DFT results

Task: estimate the PBEsol result for the (0001) surface of Ce2O3 (P-3m1) (17.8 Å film).
Answer: density of states N(E) averaged over approximately EF ± 0.2 eV 1.743 states/eV per atom, spin polarization near the Fermi level 96.66 % and max. atomic spin moment ms 0.913 μB

Q: What does r2SCAN give for the (010) surface of PdNiSi (Amm2) (22.5 Å film)?
A: The density of states N(E) averaged over approximately EF ± 0.2 eV is 0.282 states/eV per atom.

Q: What does rev-vdW-DF2 give for a film with its surfaces parallel to the (110) planes of CoFe (about 8 Å thick, with Pt for the outermost Fe)?
A: The density of states N(E) averaged over approximately EF ± 0.2 eV is 1.088 states/eV per atom, the spin polarization near the Fermi level is -68.41 % and the max. atomic spin moment ms is 2.766 μB.

Task: estimate the RPBE result for Na2CuO2 (Immm, no. 71).
Answer: density of states N(E) averaged over approximately EF ± 0.2 eV 0.630 states/eV per atom and max. atomic spin moment ms 0.000 μB